LAK on r2SCAN geometries gives an O atom (neighbours Ga at 1.85 Å (which has 3 O), In at 2.19 Å (5 O), In at 2.20 Å (6 O); 3.21 Å from the defect) at an O vacancy (charge +1; the missing O was bonded to 1 Ga and 3 Zn; nearest metals Ga at 1.9 Å, Zn at 2.1 Å, Zn at 2.8 Å, Zn at 3.1 Å and Ga at 3.3 Å) in amorphous InGaZnO4 (cooled at 3 K/ps) (remark: a learned potential made the glass; it may ionize in a larger cell; this form is never the stable one in HSE06) a local s spin magnetization inside the PAW sphere of 0.005 electrons and a p component of the local spin magnetization in the PAW sphere of 0.057 electrons. HSE06 on r2SCAN geometries predicts that a Ga atom (neighbours O at 1.84, 1.87 and 1.89 Å; nearest metal Ga at 3.01 Å; 1.67 Å from the defect) with the most spin in its sphere at an O vacancy (charge +1; the missing O was bonded to 3 Ga; nearest metals Ga at 1.7 Å, Ga at 2.1 Å, Ga at 2.4 Å, Ga at 3.2 Å and Ga at 3.4 Å) in a-Ga<sub>2</sub>O<sub>3</sub> (remark: a learned potential made the glass; this form is never the stable one in HSE06) has a local s spin magnetization inside the PAW sphere of 0.191 electrons, a p component of the local spin magnetization in the PAW sphere of 0.129 electrons and a d-orbital spin population in the atom's PAW sphere of 0.001 electrons. LAK on r2SCAN geometries gives a Ga atom (neighbours O at 1.93, 1.94, 1.97, 1.97 and 1.98 Å; nearest metal Ga at 2.84 Å; 2.22 Å from the defect) at interstitial H (charge 0; as unbonded H; nearest metals Ga at 2.2 Å, Ga at 2.9 Å, Ga at 3.0 Å, Ga at 3.1 Å and Ga at 3.1 Å) in indium gallium oxide (amorphous, 1 In per 5 Ga) (remark: a learned potential made the glass; this form is never the stable one in HSE06) a local s spin magnetization inside the PAW sphere of -0.006 electrons, a p component of the local spin magnetization in the PAW sphere of 0.001 electrons and a d-orbital spin population in the atom's PAW sphere of 0.011 electrons. HSE06 on r2SCAN geometries gives an O atom (neighbours Ga at 1.83 Å (which has 3 O), Zn at 1.88 Å (4 O), In at 2.08 Å (5 O); 3.28 Å from the defect) at an O vacancy (charge +1; the missing O was bonded to 2 Ga and 1 Zn; nearest metals Zn at 1.8 Å, Ga at 1.9 Å, Ga at 2.3 Å, Ga at 2.9 Å and Ga at 3.6 Å) in amorphous InGaZnO_x (In/Ga/Zn molar ratio 1/2/1) (remark: a learned potential made the glass; this form is never the stable one in HSE06) a local s spin magnetization inside the PAW sphere of 0.007 electrons and a p component of the local spin magnetization in the PAW sphere of 0.041 electrons. LAK on r2SCAN geometries gives an H atom (neighbours Ga at 1.55 Å (which has 3 O); nearest O at 2.65 and 2.82 Å) at an O vacancy holding one H (charge 0; as H on metal; the missing O was bonded to 3 Ga; nearest metals Ga at 1.7 Å, Ga at 1.9 Å, Ga at 2.1 Å, Zn at 2.6 Å and Zn at 3.4 Å) in gallium zinc oxide (amorphous, 1 Ga per 2 Zn) (remark: a learned potential made the glass; it may ionize in a larger cell; this form is never the stable one in HSE06) a local s spin magnetization inside the PAW sphere of 0.014 electrons. LAK on r2SCAN geometries predicts that a Zn atom (neighbours O at 1.90, 1.93 and 1.99 Å; H at 1.72 Å; nearest metal Zn at 3.17 Å; 1.72 Å from the defect) at interstitial H (charge 0; as H on metal; nearest metals Zn at 1.7 Å, Zn at 1.8 Å, Ga at 2.9 Å, In at 3.0 Å and Zn at 3.1 Å) in amorphous InGaZnO_x (In/Ga/Zn molar ratio 5/1/6) (remark: a learned potential made the glass; the structure isn't a minimum in HSE06; this form is never the stable one in HSE06) has a local s spin magnetization inside the PAW sphere of -0.007 electrons, a p component of the local spin magnetization in the PAW sphere of 0.014 electrons and a d-orbital spin population in the atom's PAW sphere of 0.048 electrons. LAK on r2SCAN geometries gives an O atom (neighbours Ga at 1.84 Å (which has 3 O), Ga at 1.87 Å (4 O), Zn at 1.94 Å (3 O); 2.91 Å from the defect) at an O vacancy (charge +1; the missing O was bonded to 2 Ga and 2 Zn; nearest metals Ga at 1.9 Å, Zn at 1.9 Å, Zn at 2.5 Å, Zn at 3.0 Å and Ga at 3.1 Å) in gallium zinc oxide (amorphous, 1 Ga per 1 Zn) (remark: a learned potential made the glass; this form is never the stable one in HSE06) a local s spin magnetization inside the PAW sphere of 0.010 electrons and a p component of the local spin magnetization in the PAW sphere of 0.043 electrons. HSE06 on r2SCAN geometries gives a Zn atom (neighbours O at 1.94, 1.99, 2.06 and 2.24 Å; H at 1.66 Å; nearest metal Zn at 2.76 Å; 1.66 Å from the defect) at interstitial H (charge 0; as H on metal; nearest metals Zn at 1.7 Å, Zn at 1.8 Å, In at 2.8 Å, Zn at 2.9 Å and Zn at 3.3 Å) in indium zinc oxide (amorphous, 1 In per 2 Zn) (remark: a learned potential made the glass; the structure isn't a minimum in HSE06; this form is never the stable one in HSE06) a local s spin magnetization inside the PAW sphere of -0.006 electrons, a p component of the local spin magnetization in the PAW sphere of 0.007 electrons and a d-orbital spin population in the atom's PAW sphere of 0.054 electrons. LAK on r2SCAN geometries gives an H atom (neighbours Zn at 1.67 Å (which has 4 O), Zn at 1.73 Å (4 O); nearest O at 2.18 and 2.38 Å) with the most spin in its sphere at interstitial H (charge 0; as H on metal; nearest metals Zn at 1.7 Å, Zn at 1.7 Å, Zn at 2.6 Å, Zn at 2.8 Å and Zn at 2.9 Å) in amorphous In-Zn oxide (In:Zn = 1:5) (remark: a learned potential made the glass; this form is never the stable one in HSE06) a local s spin magnetization inside the PAW sphere of 0.171 electrons. r2SCAN gives an In atom (neighbours O at 2.04, 2.04, 2.11 and 2.22 Å; nearest metal Zn at 2.96 Å; 2.32 Å from the defect) at an O vacancy (charge +1; the missing O was bonded to 2 In and 1 Zn; nearest metals Zn at 1.8 Å, In at 2.2 Å, In at 2.3 Å, Zn at 3.2 Å and Zn at 3.3 Å) in indium zinc oxide (amorphous, 1 In per 3 Zn) (remark: a learned potential made the glass; it may ionize in a larger cell; this form is never the stable one in HSE06) a local s spin magnetization inside the PAW sphere of 0.005 electrons, a p component of the local spin magnetization in the PAW sphere of 0.005 electrons and a d-orbital spin population in the atom's PAW sphere of 0.004 electrons. HSE06 on r2SCAN geometries predicts that a Ga atom (neighbours O at 1.84, 1.85, 1.89 and 1.97 Å; nearest metal In at 3.15 Å; 7.52 Å from the defect) at an O vacancy (charge +1; the missing O was bonded to 1 In, 1 Ga and 1 Zn; nearest metals Zn at 2.1 Å, In at 2.4 Å, Ga at 2.4 Å, Ga at 2.6 Å and Zn at 3.2 Å) in amorphous InGaZnO_x (In/Ga/Zn molar ratio 3/2/1) (remark: a learned potential made the glass; this form is never the stable one in HSE06) has a local s spin magnetization inside the PAW sphere of 0.003 electrons, a p component of the local spin magnetization in the PAW sphere of 0.005 electrons and a d-orbital spin population in the atom's PAW sphere of 0.001 electrons. HSE06 on r2SCAN geometries gives an O atom (neighbours Ga at 1.82 Å (which has 3 O), Ga at 1.83 Å (4 O); 2.67 Å from the defect) at an O vacancy (charge +1; the missing O was bonded to 2 Ga and 1 Zn; nearest metals Ga at 1.6 Å, Ga at 1.9 Å, Zn at 2.1 Å, Zn at 3.8 Å and Ga at 3.8 Å) in amorphous InGaZnO_x (In/Ga/Zn molar ratio 1/3/2) (remark: a learned potential made the glass; this form is never the stable one in HSE06) a local s spin magnetization inside the PAW sphere of 0.006 electrons and a p component of the local spin magnetization in the PAW sphere of 0.074 electrons. HSE06 on r2SCAN geometries predicts that a Ga atom (neighbours O at 1.83, 1.85 and 1.86 Å; nearest metal Zn at 2.88 Å; 1.85 Å from the defect) with the most spin in its sphere at an O vacancy (charge +1; the missing O was bonded to 1 In, 1 Ga and 2 Zn; nearest metals Ga at 1.9 Å, Zn at 2.0 Å, Zn at 2.3 Å, In at 2.8 Å and Ga at 3.5 Å) in amorphous InGaZnO_x (In/Ga/Zn molar ratio 1/3/6) (remark: a learned potential made the glass; this form is never the stable one in HSE06) has a local s spin magnetization inside the PAW sphere of 0.054 electrons, a p component of the local spin magnetization in the PAW sphere of 0.078 electrons and a d-orbital spin population in the atom's PAW sphere of 0.015 electrons.